Calculated properties

With HSE06 hybrid DFT, we obtain for a Zn–Zr defect pair (Zn_Al–Zr_Al) in AlN (aluminum nitride) (charge +1, spin 1/2, about Cs symmetry, nucleus: Al with 4 N at 1.87 to 1.90 Å, 1.9 Å from the atom with the most spin) a quadrupole coupling eQVzz/h of ²⁷Al of 4.66 MHz, a field-gradient asymmetry η of 0.47, a net spin on the atom (in its Voronoi cell) of -0.002 electrons, a net s spin on the atom (in its PAW sphere) of -0.003 electrons, a net p spin on the atom (in its PAW sphere) of -0.004 electrons and a net d spin on the atom (in its PAW sphere) of 0.003 electrons.
Calculations on a N–Si defect pair (N_O–Si_Al) in corundum (alumina) (charge +1, spin 1/2, about C1 symmetry, nucleus: Al with 5 O at 1.86 to 1.97 Å and 1 N at 1.93 Å, 1.93 Å from the atom with the most spin) with DD-PBE0 on HSE06 geometries yield a quadrupole coupling eQVzz/h of ²⁷Al of -3.00 MHz and a net spin on the atom (in its Voronoi cell) of 0.001 electrons.